Computed values

Q: What does r²SCAN give for BaSF (C2/m, monoclinic)?
A: The a-axis CTE at room temperature is 19.4 ×10⁻⁶ K⁻¹, the b-axis CTE at room temperature is 18.6 ×10⁻⁶ K⁻¹ and the axial thermal expansivity αc at room temperature is 16.8 ×10⁻⁶ K⁻¹.

Task: estimate the r²SCAN result for Ni4HfP2 (P4_2/mnm, tetragonal).
Answer: a-axis CTE at room temperature 11.0 ×10⁻⁶ K⁻¹, b-axis CTE at room temperature 11.0 ×10⁻⁶ K⁻¹ and axial thermal expansivity αc at room temperature 10.1 ×10⁻⁶ K⁻¹

Task: estimate the r²SCAN result for LaCu2 (P6/mmm).
Answer: a-axis CTE at room temperature 15.0 ×10⁻⁶ K⁻¹, b-axis CTE at room temperature 15.0 ×10⁻⁶ K⁻¹ and axial thermal expansivity αc at room temperature 6.7 ×10⁻⁶ K⁻¹

Task: estimate the r²SCAN result for Sc2SrS4 (Pnma, orthorhombic).
Answer: a-axis CTE at room temperature 13.2 ×10⁻⁶ K⁻¹, b-axis CTE at room temperature 11.1 ×10⁻⁶ K⁻¹ and axial thermal expansivity αc at room temperature 9.5 ×10⁻⁶ K⁻¹